Simulation summary

Within DFT (r2SCAN), CoSnO3 in R-3 is found to have a computed band gap of 0.71 eV.
AuPt3ZrLu in Cm, monoclinic was studied in DFT (r2SCAN) (remark: doubtful: it includes the strain energy of another functional's geometry), where its formation energy equals -1.03 eV per atom.
A sheet of BiSbTe3 in P2/m (2 layers) was studied in PBEsol+D3(BJ), where its mean electron effective mass equals 0.09 electron masses.
Ga4C3 in R-3m, rhombohedral was studied in PET-OMAD-S (machine-learned potential), where its formation energy equals 0.51 eV per atom.
The (100) surface of SrCaTi2O6 in I-42m (5.4 Å film) was studied in DFT-PBEsol, where its electron affinity equals 2.39 eV.
Within hybrid DFT (HSE06), the neutral V_Sn defect in Si2CSn in R3m, rhombohedral (supercell size: 28 atoms) (remark: doubtful: the moment doesn't fit the electron count, so bands are partly filled on this k-mesh) is found to have a computed widest gap near the Fermi level of 0.268 eV, a computed gap between filled and empty levels of 0.000 eV, a net spin moment of the cell of 2.995 μB and a largest spin moment on one atom of 0.365 μB.
Within PET-OMat-S (machine-learned potential), SiC3 in P-4m2 is found to have a volume of 8.1 Å³ per atom.
Within DFT-PBEsol, the (111) surface of diamond cubic Si in Fd-3m (9.4 Å film, hydrogen-capped) is found to have an ionization potential of 4.79 eV.
The neutral V_Pd defect (4-fold site) in Pd6GeSi2 in P31m, trigonal (27-atom supercell, referenced to the pure elements) was studied in LAK (remark: doubtful: it includes the strain energy of another functional's geometry), where its formation energy equals 0.87 eV.
WMoGeSi3 in Amm2 was studied in DFT-PBE, where its volume equals 14.1 Å³ per atom.
Within DFT-PBE, TiSiC2 in R3m, rhombohedral is found to have an elastic Debye temperature of 647.8 K.
A neutral Se vacancy (3-fold site) in a sheet of Sb4SSe2Te3 (20-atom cell, from the pure elements) was studied in DFT-PBEsol, where its formation energy equals 1.39 eV.